LaCoNiAs2 (I-4m2)
functional: r²SCAN
magnetization M: 0.32 Bohr magnetons per atom

Fe9Al8In4 (P1)
functional: HSE06
magnetization M: 0.97 Bohr magnetons per atom

LiNbO3-type ULiO3
functional: HSE06
magnetization M: 0.20 Bohr magnetons per atom

Cr2La3N6 (I4/mmm, #139)
functional: PBEsol+SOC
remark: doubtful
magnetization M: 0.01 Bohr magnetons per atom